We ran PBEsol on Y2OH4 in R-3m (remark: without LO-TO splitting) and found that its maximum zone-center phonon frequency (no LO-TO splitting) is 1484 cm^-1.

When K3Bi3Te2SSe3 in Cm is calculated with r2SCAN (remark: without LO-TO splitting), the maximum zone-center phonon frequency (no LO-TO splitting) is 197 cm^-1.

We ran PET-OMat-S (machine-learned potential) on Ag2AlBS4 in I-4 (remark: without LO-TO splitting) and found that its maximum zone-center phonon frequency (no LO-TO splitting) is 590 cm^-1.

When Zr3Pt3Ge2C in I-4m2 is calculated with r2SCAN (remark: without LO-TO splitting), the maximum zone-center phonon frequency (no LO-TO splitting) is 257 cm^-1.

We ran PBEsol on Mo7Al in Cmmm (remark: without LO-TO splitting) and found that its maximum zone-center phonon frequency (no LO-TO splitting) is 361 cm^-1.

When TaPt6Al intermetallic in P4/mmm is calculated with PBEsol (remark: without LO-TO splitting), the maximum zone-center phonon frequency (no LO-TO splitting) is 242 cm^-1.

When Hf3NbCN3 in Pmmm is calculated with MACE-MPA-0 (machine-learned potential) (remark: without LO-TO splitting), the maximum zone-center phonon frequency (no LO-TO splitting) is 568 cm^-1.

When cobalt palladium silicide (CoPdSi) in F-43m is calculated with SOGGA (remark: without LO-TO splitting), the maximum zone-center phonon frequency (no LO-TO splitting) is 389 cm^-1.